[DFT-PBEsol] Ca2Mg2Zn [I4/mmm]: E_f = -0.1 eV atom⁻¹
[r2SCAN+D4] YHI₂ [P6₃/mmc]: computed energy gap = 3.2 eV
[DFT (r2SCAN)] MgBeB₄ [Cmmm]: V/N = 8 Å^3/atom
[r2SCAN, for the best-conducting or the mean polarisation] Li₂PtH₂ [Immm], wavelength: 633, thickness: 10: lowest plasmon excitation energy (polarization-averaged or polarized along the best-conducting direction) = 3.73 eV
[an optimally tuned hybrid with spin-orbit coupling] PdMo2O7 [P1]: computed energy gap = 4.2 eV
[r2SCAN+rVV10] Na₄HgP₂ [R-3m]: frequency of the lowest-lying optical mode = 52 cm⁻¹, highest Γ-point phonon frequency including LO–TO splitting = 377 cm⁻¹, frequency of Na vibrating in phase with its periodic images = 157 cm⁻¹
[DFT (r2SCAN)] Lu₄Nb₃O₁₂(AsO₄) [P1]: ρ_calc = 7.72 g/cc, energy relative to the most stable decomposition products = 0 meV atom⁻¹, cohesive energy (E_coh) = 6.75 eV atom⁻¹
[r2SCAN+rVV10 with independent particles and HSE06's gap, at 589 nm] Li₂Ge₃ON₄ [Cm]: birefringence at 589 nm (if below the direct band gap) = 0.035, sub-direct-gap refractive index n(589 nm) = 2.12
[hybrid DFT (HSE06)] GaSeBr [Pnma]: computed smallest direct band-gap energy Eg,dir = 3.19 eV
[DFT (r2SCAN)] copper(III) fluoride (CuF₃) [R-3c]: ρ_calc = 4.51 g/cc
[r2SCAN+rVV10] CdAlSbSe [Pmn2₁]: ρ_calc = 4.95 g/cc, energy relative to the most stable decomposition products = -12 meV atom⁻¹, cohesive energy (E_coh) = 3.15 eV atom⁻¹
[r2SCAN+rVV10] CrSeI [F-43m]: V/N = 27 Å^3/atom